Calculated properties

In2PSb (Pm), neutral Sb interstitial, 24-atom cell, from the pure elements | hybrid DFT (HSE06) (remark: doubtful: it includes the strain energy of another functional's geometry) | formation energy E$_{f}$ 2.93 eV
ordered Ga$_{0.4}$Al$_{0.6}$As (C2, monoclinic), neutral aluminum vacancy defect (site 2 of 2), 40-atom cell, μ$_{i}$ = μ$_{i}$(pure element) | MACE-MPA-0 (machine-learned potential) | formation energy E$_{f}$ 2.94 eV